According to PBEsol on HSE06 geometries, Ta incorporated on the Hf sublattice (Ta_{Hf}) in o-HfO2 (Pca2_1) (charge -2, spin 1/2, about C1 symmetry, nucleus: O with 2 Hf at 2.03 to 2.10 Å and 1 Ta at 2.08 Å, 2.08 Å from the atom with the most spin) (remark: this charge is never the stable one; the electron may be partly the host's own) has an isotropic hyperfine parameter a for ¹⁷O of -1.93 MHz, an anisotropic part b of the ¹⁷O hyperfine interaction (A∥ = a_iso + 2b) of -4.65 MHz, an electric quadrupole interaction constant eQV_zz/h of O-17 of 2.40 MHz and a net unpaired spin inside the atomic Voronoi polyhedron of 0.048 electrons.

At the r2SCAN+rVV10 level, a free-standing (001) film of 6 cation layers cut from monoclinic (P21/c) ZrO2 (2×1 cell, bare, doped with 1 Ba for Zr and 1 O vacancy per 54 Å² cell, dopants in the outermost cation layer) (remark: this method missed its lab check; the doped film is only metastable with the dopants in the middle) shows an E_seg of Ba referenced to the middle of the film, negative = favorable of -2.906 eV per Ba.

According to PBE0-D3(BJ)/SMD//B3LYP-D4 with no outer waters, the aqueous conversion of [Ce(H2PO4)3(H2O)6] (tricapped trigonal prismatic, doublet, ligand bound by 3 phosphoryl O, protonated at phosphoryl O ×6) to [Ce(H2PO4)3(H2O)5] (square antiprismatic, doublet, ligand bound by 3 phosphoryl O, protonated at phosphoryl O ×6) (balanced by liquid water; ligand, in any protonation state: phosphate) (remark: not checked against measurements) has a standard Gibbs energy change at 25 °C of 7.3 kJ/mol.

According to DFT (r2SCAN), interstitial Nb diffusion in tetragonal W2N (I4_1/amd) has a Bader charge on Nb in the most stable configuration of 1.52 e, a m_Nb, lowest-energy state of 0 μB, a ground-state relaxation volume of 33.6 Å3 and a shortest Nb–N interatomic distance in the most stable configuration of 1.95 Å.

At the ωB97M-V/SMD//B3LYP-D4 level, the aqueous Ge(SiH3)(OH)F-SiH3 + HF reaction (Ge–Si cleavage, SiGe cluster model) (associative attack at 1 molar etchant, with 3 more water molecules included explicitly) (remark: this method missed its lab check) shows an electronic energy of the post-reaction complex with respect to the separated reactants of -60.8 kJ/mol.

According to r2SCAN on r2SCAN+rVV10 geometries, a slab model of the orthorhombic Pca21 Hf0.5Zr0.5O2 (001) surface (free-standing, 6 cation layers) (polar along c, Hf and Zr alternating plane by plane, 1×2 supercell, 2 OH⁻ added to the positive end and 2 H⁺ added to the negative end of the polarization, 2 In replacing Hf and 1 missing O per 53 Å² cell, dopants placed in the outermost cation layer at the positive end) (remark: not checked against measurements; includes a lasting rearrangement of the host; sensitive to the arrangement of H) has an E_vac offset change vs. undoped film (P+ face minus P− face) of 0.69 eV.

According to r2SCAN on HSE06 geometries, W on Ti's site in rutile TiO2 (P42/mnm) (charge 0, spin 1, about Cs symmetry, nucleus: Ti with 6 O at 1.99 to 2.06 Å, with the most spin) (remark: not checked against measurements) has an e²qQ/h of ⁴⁷Ti of 12.3 MHz.

At the HSE06 (relaxed in HSE06) level, amorphous indium gallium oxide (In:Ga = 1:5 in atomic ratio) with interstitial hydrogen (remark: a learned potential made the glass; the activation energy is too high, to judge by measurements) shows a standard deviation among samples of the long-range migration barrier measured from the deepest site, charge +1 of 0.10 eV.

At the rev-vdW-DF2 level, atomic B on the Si-terminated C49-TiSi2(021) surface (axes a < c < b, 1.2 B atoms/nm², most stable site) (remark: the real surface would probably be partly covered by its own adatoms) shows a z(B) − z(top atoms of clean surface) of 0.24 Å, a shortest B–Si distance of 1.88 Å, a shortest B–Ti distance of 2.33 Å and a net Bader charge of B of -1.66 e.

According to DD-PBE0 on HSE06 geometries, the B–Al complex (B_{Si}–Al_{Si}) in β-Si3N4 (charge -1, spin 1/2, about Cs symmetry, nucleus: Si with 4 N at 1.71 to 1.78 Å, 1.78 Å from the atom with the most spin) has a net unpaired spin inside the atomic Voronoi polyhedron of 0.006 electrons.

According to DFT (r2SCAN), interstitial La in amorphous WSi2 (initially placed in the largest voids and relaxed, averaged over sites) (remark: not checked against measurements; a learned potential made the glass) has a solution energy referenced to bulk La of -0.32 eV.

According to DFT (LDA), AbbA BcA stacking of SnSSe (S-Sn-Se, bottom to top) on GaSe (atomic planes listed from the bottom, A/B/C for anions, layers strained to share one in-plane unit cell) (remark: not checked against measurements) has a VB edge position relative to E_vac on the upper side of -5.746 eV and a conduction band minimum relative to the top vacuum level of -5.293 eV.